DFT results

Q: What does hybrid DFT (HSE06) give for a (110)-oriented AgBSe2 surface (space group I-42d) (d_slab = 6.0 Å)?
A: The average nearest-neighbor distance is 2.146 Å, the slab thickness between the outermost nuclei is 5.113 Å and the shortest interatomic contact is 1.908 Å.

Task: estimate the DFT (LDA) result for a tellurium substitutional on sulfur (Te_S) in Y4SnN2S (space group P-6m2) (site fraction 1/4).
Answer: electronic density of states near the Fermi level (within about 0.4 eV) 0.338 states/eV per atom

Task: estimate the MVS result for ZrTaSnTe6 (space group P1).
Answer: electronic density of states near the Fermi level (within about 0.4 eV) 0.331 states/eV per atom

Task: estimate the r2SCAN+rVV10 result for a neutral Te-on-Mo antisite (site 1 of 2) in WMo2VTe8 (space group P1) (24-atom cell).
Answer: mean radial displacement of the defect's first coordination shell (positive outward) 0.307 Å and largest displacement of a host atom 0.710 Å

Task: estimate the sX-LDA result for a (100)-oriented Li2AgAsS4 surface (space group I-42m) (d_slab = 13.9 Å).
Answer: calculated min. direct gap 1.901 eV

Q: What does hybrid DFT (HSE06) give for a neutral vacant nickel site (Va_Ni) in Fe5Co2Ni (space group Pm) (32-atom simulation cell)?
A: The electronic density of states near the Fermi level (within about 0.4 eV) is 0.327 states/eV per atom, the spin polarization near the Fermi level is -32.32 %, the total spin moment per cell is 76.35 Bohr magnetons and the maximum local spin moment is 3.159 Bohr magnetons.

Q: What does DFT-PBEsol give for P substituting for N (site 1 of 4) in InAl3N4 (space group P21) (1 in 16)?
A: The energy of substitution is 2.75 eV.

Task: estimate the DFT (LDA) result for ZrTiMo2C4 (space group C2/m).
Answer: electronic density of states near the Fermi level (within about 0.2 eV) 0.340 states/eV per atom